Computed values

ZnSbAsO4 (Pbam)
functional: r²SCAN+rVV10
density: 5.46 g/cm³
energy above competing phases: -8 meV/atom
cohesive energy: 4.19 eV/atom

r-BS
functional: r²SCAN+rVV10
formation energy: -0.49 eV/atom

tetragonal VMoO5 (P4/n)
functional: r²SCAN+rVV10
formation energy: -2.36 eV/atom

W4Re3CN2 (P-6m2)
functional: DFT (r2SCAN)
bulk modulus: 383 GPa